- Li2CeF6 (space group P-31m): DFT-r2SCAN mean Bader basin volume (Li) 2.8 Å³, mean Bader basin volume (Ce) 15.5 Å³, mean Bader basin volume (F) 14.3 Å³
- Pd5CuBi2 intermetallic (space group #51): DFT-r2SCAN mean interband ε2 from 800 to 2500 nm 45
- Li2MgCoCl6 (space group R3): r2SCAN+U shifted to the HSE06 gap refractive index at long wavelengths 1.76, electronic permittivity 3.11, refractive index at 589 nm 1.79, birefringence at long wavelengths 0.002, birefringence at 589 nm 0.004, Abbe number 43
- Ca4AgIn3 intermetallic (space group #123): DFT-r2SCAN plasma frequency 5.52 eV, rms Fermi velocity 8.21 ×10⁵ m/s, resistivity times mean free path 14.0 ×10⁻¹⁶ Ω m², lowest plasma frequency 4.96 eV, highest plasma frequency 5.78 eV, resistivity times mean free path along best axis 13.1 ×10⁻¹⁶ Ω m²
- Y2RhCu2 intermetallic (space group #12): DFT-r2SCAN width of hyperbolic range 0.00 eV, mean interband ε2 from 800 to 2500 nm 37
- Ru2Sr2Ge2N (space group #12): DFT-r2SCAN mean Bader charge (Sr) 1.39 e, mean Bader charge (Ru) -0.23 e, mean Bader charge (Ge) -0.55 e, mean Bader charge (N) -1.23 e
- Ca2Ag7Zn intermetallic (space group #115): DFT-r2SCAN unscreened plasma energy of free electrons 5.44 eV, least unscreened plasma energy over polarisations 5.08 eV, lowest plasmon 3.52 eV, width of clear window above plasmon 0.00 eV, plasmonic quality −ε1/ε2 at 633 nm 1.9, sunlight absorbed by an opaque piece 21 %
- Hf6InSn intermetallic (space group #123): DFT-r2SCAN electrons per atom (filled shells, Hf 5d) 3.1, band centre from the Fermi level (filled shells, Hf 5d) -1.71 eV, electrons per atom (filled shells, In 5s) 1.0, band centre from the Fermi level (filled shells, In 5s) -6.57 eV, electrons per atom (filled shells, In 5p) 2.5, band centre from the Fermi level (filled shells, In 5p) -2.74 eV
- CsGdZnPo3 (space group Cmcm): r2SCAN+rVV10 calculated least direct gap 1.29 eV, calculated band gap with spin-orbit coupling 0.65 eV
- AgPtF5 (space group C2/c): r2SCAN shifted to the HSE06 gap refractive index at long wavelengths 1.87, electronic permittivity 3.51, refractive index at 589 nm 1.89, birefringence at long wavelengths 0.131, birefringence at 589 nm 0.346, onset of direct absorption at 1 per μm 1.80 eV
- Ag2MgF8 (silver magnesium fluoride) (space group #14): DFT-r2SCAN mean Bader basin volume (Ag) 14.1 Å³, mean Bader basin volume (Mg) 4.6 Å³, mean Bader basin volume (F) 14.2 Å³
- ScTiN (scandium titanium nitride) (space group #62): DFT-r2SCAN states at the Fermi level per eV per atom of its element (Sc 3d) 0.47, states at the Fermi level per eV per atom of its element (Ti 3d) 0.89, states at the Fermi level per eV per atom of its element (N 2p) 0.061
- Nb3CP (space group #63): DFT-r2SCAN nearest neighbours (Nb–C) 2.14 Å, nearest neighbours (Nb–P) 2.48 Å
- Li2P2Se6 (space group C2/m): DFT-r2SCAN calculated band gap 1.4 eV
- MoCoRu2 intermetallic (space group #123): DFT-r2SCAN formation energy 0.1 eV/atom
- Ni4Zn3Al intermetallic (space group #123): DFT-r2SCAN plasma frequency 5.93 eV, rms Fermi velocity 6.44 ×10⁵ m/s, resistivity times mean free path 10.1 ×10⁻¹⁶ Ω m², lowest plasma frequency 5.00 eV, highest plasma frequency 7.47 eV, resistivity times mean free path along best axis 7.48 ×10⁻¹⁶ Ω m²
- Y6PtAg5 (space group Cmmm): DFT-r2SCAN (remark: metallic, and in good metals electrons carry most of the heat) bulk over shear modulus 2.60, longitudinal sound speed 3.98 km/s, transverse sound speed 2.01 km/s, mean sound speed 2.25 km/s, Debye temperature 234 K, minimum lattice thermal conductivity 0.54 W/(m K)
- Cs3LaDy2Se6 (space group C2/m): r2SCAN+rVV10 formation energy -2.1 eV/atom
- AgPd4Se8 (space group F-43m): DFT-r2SCAN plasma frequency 2.42 eV, rms Fermi velocity 3.34 ×10⁵ m/s, resistivity times mean free path 29.6 ×10⁻¹⁶ Ω m²
- RbTbZnTe3 (rubidium terbium zinc telluride) (space group #63): r2SCAN+rVV10 elastic constant (C11) 60.4 GPa, elastic constant (C12) 14.2 GPa, elastic constant (C13) 9.4 GPa, elastic constant (C22) 28.0 GPa, elastic constant (C23) 10.1 GPa, elastic constant (C33) 69.7 GPa
- Rb3CuCd2F9 (rubidium copper cadmium fluoride) (space group #12): DFT-HSE06 sizes of the largest moments within atomic spheres (Cu) 0.83 μB
- Fr2LiMoBr6 (space group Fm-3m): r2SCAN+U+rVV10 highest NQR line (Mo) 0.001 MHz, field gradient Vzz (Br) 27.0 ×10²¹ V/m², field gradient's asymmetry (Br) 0.00, quadrupole coupling size (Br) 202 MHz, highest NQR line (Br) 101 MHz
- SrRhBi3 intermetallic (space group #31): r2SCAN+rVV10 permittivity at 633 nm (ε1) 2.0, permittivity at 633 nm (ε2) 20
- CsZr2As3O12 (space group #167): DFT-r2SCAN electron density of states mass 13 m_e, effective density of conduction states at 300 K 1.1e+21 per cm³, distance to the next conduction band 0.00 eV, hole mass 11 m_e, hole density of states mass 7.4 m_e, effective density of valence states at 300 K 5e+20 per cm³
- Y6CuS5 (yttrium copper sulfide) (space group #12): DFT-r2SCAN width of hyperbolic range 0.00 eV, mean interband ε2 from 800 to 2500 nm 31
- LiRb5O2Te (space group #123): r2SCAN+rVV10 electron mass (in the ab plane) 0.48 m_e, electron mass (along c) 0.37 m_e
- K3CrO4 (potassium chromium oxide) (space group #42): r2SCAN+U electron mass (along b) 7.6 m_e, electron mass (along c) 10 m_e, electron mass (along a) 42 m_e
- CaMn3O5 (space group P21/m): r2SCAN+U shifted to the HSE06 gap calculated onset above band gap 0.01 eV, onset of direct absorption at 10 per μm 0.66 eV, direct absorption at 589 nm 15 per μm, efficiency of an ideal solar cell 0.5 μm thick by direct absorption 20.2 %
- Rb2Cu2HfTe4 (space group C222): r2SCAN+rVV10 formation energy -0.8 eV/atom
- ZrNb2Sn intermetallic (space group #63): DFT-r2SCAN interband ε2 (0.5 eV) 70, interband ε2 (0.75 eV) 45, interband ε2 (1 eV) 30, interband ε2 (1.25 eV) 25, interband ε2 (1.5 eV) 27, interband ε2 (2 eV) 23
- CdPtSbO6 (space group P-31c): DFT-r2SCAN states at Fermi level with spin-orbit coupling 0.59 per eV per atom
- BaPdZn (space group P-6m2): DFT-r2SCAN quadrupole coupling size (Pd) 98.6 MHz, highest NQR line (Pd) 29.6 MHz, field gradient Vzz (Zn) 7.27 ×10²¹ V/m², field gradient's asymmetry (Zn) 0.00, quadrupole coupling size (Zn) 21.4 MHz, highest NQR line (Zn) 6.43 MHz